First-principles data

r2SCAN gives Bi$_{2}$Pt$_{2}$Rb$_{3}$CsSb$_{2}$ (space group Amm2) ((1,1) superlattice) an average electron effective mass of 0.24 m_e.
PBEsol predicts that In2BrCl (space group Pmmm) (3 + 3 superlattice) (remark: doubtful) has an average electron effective mass of 0.25 m_e.
LDA predicts that Cs$_{2}$CAs$_{2}$ (space group C2/m) has an average electron effective mass of 1.04 m_e.
r2SCAN gives InScAg$_{2}$S$_{4}$ (space group P222$_{1}$) ((2,2) superlattice) an average electron effective mass of 0.33 m_e.
LDA gives Mg3ZnS2Te2 (space group Pmm2) an average electron effective mass of 0.19 m_e.
vdW-DF2 gives BiRh$_{2}$SbS$_{2}$ (space group P2$_{1}$) ((2,2) superlattice) an average electron effective mass of 0.35 m_e.
HSE06 gives CaSrO$_{2}$ (space group R$\bar{3}$m) ((2,2) superlattice) an average electron effective mass of 0.54 m_e.
mTASK predicts that RuPS (space group P2$_{1}$/c) has an average electron effective mass of 0.87 m_e.
r2SCAN predicts that WMoBa$_{2}$O$_{8}$ (space group I$\bar{4}$) ((1,1) superlattice) (remark: doubtful: the result may have an error that comes from the set-up or the analysis) has an average electron effective mass of 2.28 m_e.
PBEsol+D3(BJ) predicts that BiCs$_{2}$SbTe$_{4}$ (space group Pm) ((2,2) superlattice) has an average electron effective mass of 0.14 m_e.
WC gives GaAlCu$_{2}$O$_{4}$ (space group P$\bar{3}$m1) ((1,1) superlattice) an average electron effective mass of 0.53 m_e.
PBEsol predicts that Na2SrSeS (space group P3m1) (1 + 1 superlattice) has an average electron effective mass of 0.24 m_e.
LDA gives CsRbAg2Cd2Se4 (space group P-4m2) (1 + 1 superlattice) an average electron effective mass of 0.11 m_e.
HSE06 predicts that ZnSiAsP (space group P$\bar{4}$) ((2,2) superlattice) has an average electron effective mass of 0.38 m_e.
PBEsol predicts that HfPbO$_{3}$ (space group Amm2) has an average electron effective mass of 0.33 m_e.
r2SCAN gives InVO4 (space group Cmcm) (remark: doubtful) an average electron effective mass of 2.23 m_e.
r2SCAN gives Pb$_{3}$Sn$_{3}$Se$_{2}$Te$_{4}$ (space group Pm) (remark: doubtful: the gap is so narrow that the bands may be inverted) an average electron effective mass of 0.15 m_e.
r2SCAN predicts that CaAsH (space group R3m) has an average electron effective mass of 0.36 m_e.
r2SCAN predicts that Zn$_{2}$Rb$_{2}$AsP (space group P$\bar{3}$m1) ((2,2) superlattice) has an average electron effective mass of 0.12 m_e.
WC gives Ba2HFI2 (space group P21/m) (2 + 2 superlattice) (remark: doubtful) an average electron effective mass of 0.63 m_e.
PBEsol predicts that BaCaZn2Bi2H2 (space group Pm) (2 + 2 superlattice) has an average electron effective mass of 0.04 m_e.
PBEsol predicts that K$_{2}$CAs$_{2}$ (space group C2/m) (remark: doubtful) has an average electron effective mass of 1.21 m_e.
LDA predicts that chalcopyrite MgGeAs$_{2}$ has an average electron effective mass of 0.05 m_e.
PBEsol gives Ta$_{2}$LiNaO$_{6}$ (space group R3) ((2,2) superlattice) an average electron effective mass of 0.73 m_e.